Calculated properties

Calculations on Cd3Hg3Se2Te4 (C222) with DFT-PBEsol yield an isotropic aggregate VS of 1.421 km/s and a Debye characteristic temperature from elastic data of 149.5 K.
With r2SCAN+D3(BJ), we obtain for Cl2NbS2 (C2/m) (remark: without LO-TO splitting) a highest optical phonon frequency at Γ of 603 cm⁻¹.
With LDA+SOC, we obtain for LaLiNaScTe4 (P2/m) a calculated energy gap of 0.60 eV.
Calculations on MgCd3Te4 (magnesium cadmium telluride) (I-42m) with DFT-r2SCAN yield a lattice parameter along the a axis of 6.534 Å, a length of lattice vector c of 13.07 Å, a mass density of 5.191 g/cc and a mean NN distance of 2.813 Å.
Calculations on La2YFe3Si6 (lanthanum yttrium iron silicide) (C2/m) (+3.38% shear strain between [100] and [010]) with DFT-PBEsol yield a density of states within about 0.4 eV of the Fermi energy of 0.736 states/eV per atom, a strain energy of 4.282 meV per atom and a τ of 2.348 GPa.
Calculations on SrZn2AlSi (strontium zinc aluminum silicide) (Imm2) with DFT-HSE06 yield a formation energy of -0.32 eV atom⁻¹.
With DFT-HSE06, we obtain for InGa2Al3As6 (indium gallium aluminum arsenide) (P3m1) (+4.5% biaxial strain in the (0001) plane) a lattice strain perpendicular to the (0001) planes of -1.723 %.
Calculations on GdPdSb (F-43m) with MVS yield a magnetic moment of 2.33 μB/atom.